Pt2Al3 (P-3m1) by WC -> density of states within about 0.4 eV of the Fermi level 0.190 states/eV per atom
tetragonal La8 Sb5 Si1 (I-4) by r²SCAN -> lattice constant a 9.637 Å, lattice constant c 9.714 Å